Simulation summary

crystal & symmetry & case & functional & remark & highest Γ-point phonon frequency [cm^-1] \\
\hline
LiCuGa$_2$Se$_4$ & I$\bar{4}$2m & - & PET-OMAD-S (machine-learned potential) & without LO-TO splitting & 385 \\
Sn$_2$Ge$_2$SSe$_3$ & R3m & uniaxial strain ε = -0.75% along [11$\bar{2}$0] & MACE-MPA-0 (machine-learned potential) & without LO-TO splitting & 224 \\